{"compound": "Ti2InC", "space_group": "P63/mmc", "system": "holes", "method": "HSE06 with spin–orbit coupling", "thermoelectric power at 600 K and a carrier density of 1e+18 cm⁻³ [uV/K]": 12, "thermoelectric power at 600 K and a carrier density of 1e+19 cm⁻³ [uV/K]": 12, "thermoelectric power at 600 K and a carrier density of 1e+20 cm⁻³ [uV/K]": 12, "thermoelectric power at 600 K and a carrier density of 1e+21 cm⁻³ [uV/K]": 12}